formula; symmetry; case; method; longest Co bond length in the first coordination shell [Å]; strain averaged over the two transverse directions [%]
CoIn2 intermetallic; Fddd; uniaxial strain ε = +0.75% along [001]; r2SCAN; 2.745; -0.178